Calculated properties

rev-vdW-DF2 predicts that CH3CH2CH2CH adsorbed on Al-terminated RuAl(100) has a shortest C–Al bond length between adsorbate and surface of 2.04 angstrom and a d_max(C-C) within the adsorbate of 1.53 angstrom. rev-vdW-DF2 gives CHCHCHCHCH adsorbed on Al-terminated θ-CuAl2(001) a shortest C–Al bond length between adsorbate and surface of 1.94 angstrom and a d_max(C-C) within the adsorbate of 1.52 angstrom.